Simulation summary

the ordered In0.5Sc0.5N (0 1 0) surface in Pmc21, orthorhombic (6.1-Å-thick slab) was studied in PET-OMat-S (machine-learned potential), where its surface energy σ equals 1.20 J/m^2.

the Ir5Pt (0 1 0) surface in Cmmm, orthorhombic (17.3-Å-thick slab) was studied in r²SCAN+SOC (remark: doubtful: it includes the strain energy of another functional's geometry), where its surface energy σ equals 3.27 J/m^2.

Within MACE-MPA-0 (machine-learned potential), the (100) surface of Ba3GeO in Pnma (3.8 Å film) is found to have a surface energy σ of 0.41 J/m^2.

Within PBEsol+U, the (0001) surface of AmCl3 in P63/m (4.1 Å film) (remark: doubtful: it includes the strain energy of another functional's geometry) is found to have a surface energy σ of 0.04 J/m^2.

the MnNiN2 (1 1 0) surface in I-42d, tetragonal (7.5-Å-thick slab) was studied in r2SCAN, where its surface energy σ equals 1.48 J/m^2.

Within PBEsol, the (110) surface of MgPtCuIn in F-43m (11.2 Å film) is found to have a surface energy σ of 1.08 J/m^2.

Within HSE06, the (001) surface of ZrMnGe in I4/mmm (13.5 Å film) (remark: doubtful: it includes the strain energy of another functional's geometry) is found to have a surface energy σ of 1.88 J/m^2.

Within PBEsol, the tetragonal rutile VO2 (1 1 0) surface (12.8-Å-thick slab) is found to have a surface energy σ of 0.39 J/m^2.